First-principles data

When C6H6BrN (space group P21/m) is calculated with rVV10, the lowest zone-center optical phonon frequency (negative if imaginary) is 24.07 1/cm. When Mo₃RuCN (space group Imm2, #44) is calculated with MACE-MPA-0 (machine-learned potential), the lowest zone-center optical phonon frequency (negative if imaginary) is 67.01 1/cm. We ran rVV10 on CFN (space group Pmmn, #59) (at p = 1.5 GPa) and found that its lowest zone-center optical phonon frequency (negative if imaginary) is 39.87 1/cm. When Ir₂TiCuAl₂ (space group P4mm, #99) is calculated with PET-OMat-S (machine-learned potential), the lowest zone-center optical phonon frequency (negative if imaginary) is 48.45 1/cm.